amorphous Ge32.5Ga15S52.5 was studied in hybrid DFT (HSE06) (remark: a learned potential made the glass), where its calculated E_g (without band tails) equals 2.47 eV. Within r2SCAN+D3, a-As24Ge22Ga11.5S42.5 (remark: a learned potential made the glass) is found to have a calculated E_g (without band tails) of 1.64 eV. Within hybrid DFT (HSE06), a-As27Ge18Si10Te36.9Se8.1 (remark: a learned potential made the glass) is found to have a calculated E_g (without band tails) of 1.55 eV. a-Ge18S82 was studied in hybrid DFT (HSE06) (remark: a learned potential made the glass), where its calculated E_g (without band tails) equals 3.22 eV. amorphous As24Ge11.5Ga10S54.5 was studied in hybrid DFT (HSE06) (remark: a learned potential made the glass), where its calculated E_g (without band tails) equals 2.43 eV. Within r2SCAN+D3, a-As25Ge15S60 (remark: a learned potential made the glass) is found to have a calculated E_g (without band tails) of 2.34 eV. Within hybrid DFT (HSE06), amorphous Ge32As14Ga14S40 (remark: a learned potential made the glass) is found to have a calculated E_g (without band tails) of 1.96 eV.